- α-cristobalite SiO2(101) with 4.9 single silanols per nm², O atom (in Cl3H3HfO4Ta; bonded to H and Ta) of the adsorbed product of the step Ta-O-H* + HfCl4 → Ta-O-HfCl3* + HCl (earlier: TaCl5 binds at O-H and loses Cl as HCl, then H2O replaces the grafted group's Cl with OH, releasing HCl (four times)), coverage 0.61 per nm²: PBEsol ΔSCF on r2SCAN+rVV10 geometries (remark: its lab check passed, but had no case like this; the product may have lower forms) core-level O 1s binding energy (from the vacuum level of the adsorbate-free surface, calibrated to one measured line) 538.48 eV, core-level O 1s binding-energy shift (relative to the substrate's own line) 0.54 eV